First-principles data

BaSrZrSnO₆ in #216 | DFT-PBE | formation energy: -2.73 eV/atom